Calculated properties

Cu–Ge pair (neutral atoms, isolated), lowest electronic state found, positive when Ge carries the partial positive charge / scalar-relativistic r2SCAN / net electric dipole at a pair distance of 0.25 Å: -1.10 D / net electric dipole at a pair distance of 0.3 Å: 0.27 D / net electric dipole at a pair distance of 0.35 Å: 0.01 D / net electric dipole at a pair distance of 0.4 Å: 0.08 D / net electric dipole at a pair distance of 0.45 Å: 0.89 D / net electric dipole at a pair distance of 0.5 Å: 2.33 D
heavily N-doped 4H-SiC (P6_3mc) with 2.78% substitution on the Si sublattice (1.3×10²¹ cm⁻³), periodically repeated neutral dopants, k site coordinated by 4 C, r2SCAN lattice constants of the pristine host, site symmetry m, no SOC / LAK on r2SCAN geometries (remark: not checked against measurements; another form is close in energy, and other methods may prefer it) / CB velocity ratio (doped/undoped, corrected for zone folding, at the E<sub>F</sub> expected for 1 e⁻ per dopant): 0.83 / spectral weight retained by the unfolded CB at the energy that one electron per dopant would fill it to: 69 % / N-projected weight of the conduction band at the E<sub>F</sub> expected for one electron per dopant: 7.8 % / wavefunction weight of the undoped conduction band on the replaced atom, at the nominal Fermi level for one electron per impurity atom: 1.7 %
bare Pt(111), reaction Hf(OtBu)4 → Hf(OtBu)3* + OtBu* (Hf(OtBu)4 = tetrakis(tert-butoxo)hafnium), 1.67 nm² cell / RPBE//r2SCAN+rVV10 (remark: not checked against measurements; its electronic state is in doubt) / ΔE, separated reactants → adsorbed products: 1.80 eV
B-Ta<sub>2</sub>O<sub>5</sub>, Ce-for-Ta substitution (Ce<sub>Ta</sub>), atoms exchanged with reservoirs of the pure elements / hybrid DFT (HSE06) (remark: a hybrid suits this metal reservoir poorly; not checked against measurements) / defect formation energy E^f for a mid-gap Fermi level: 0.17 eV / thermodynamically stable charge state at E<sub>F</sub> = E<sub>VBM</sub> + E<sub>g</sub>/2: -1 e / E<sub>f</sub>(q = +1, E<sub>F</sub> = E<sub>VBM</sub>): 0.49 eV / E<sub>f</sub>(q = -1, E<sub>F</sub> = E<sub>VBM</sub>): 2.56 eV / E<sub>f</sub>(q = -2, E<sub>F</sub> = E<sub>VBM</sub>): 6.26 eV
gas-phase dissociation SnHMe2⁺ → SnHMe⁺ (rearranged) + CH3 / ωB97M-V//ωB97X-D3(BJ) (remark: not checked against measurements) / dissociation energy D_0: 2.20 eV
Al<sub>3</sub>Sc (space group Pm-3m, #221), Li-for-Sc substitution (Li<sub>Sc</sub>), chemical potentials bounded by the elemental phases or spontaneous vacancy formation, competing compounds not considered / RPBE on r2SCAN geometries (remark: not checked against measurements) / dissolution energy of Li from bulk Li (Al-rich): -0.28 eV / dissolution energy of Li from bulk Li (Sc-rich): 1.47 eV
TaNiGe (space group Pnma, #62), geometry optimized at the r²SCAN level, axis convention b < a < c / hybrid DFT (HSE06) / specific Sharvin conductance, (111) plane: 0.362 ×10¹⁵ S/m²
amorphous oxide with a metal composition of In:Ga:Zn = 2:1:1, Zn atom (bonded to 5 O; to 4 O without the defect; 2.62 Å from the defect) at interstitial H (charge -1; as a hydroxyl; nearest metals Ga at 2.3 Å, Ga at 2.4 Å, Zn at 2.6 Å, Zn at 2.6 Å and Zn at 2.6 Å) / LAK on r2SCAN geometries (remark: such values missed their lab check; a learned potential made the glass; it may ionize in a larger cell; metals trap two of the electrons, and in HSE06 such forms are almost never as stable as charge +1) / nuclear quadrupole coupling constant C_Q of ⁶⁷Zn: 16.3 MHz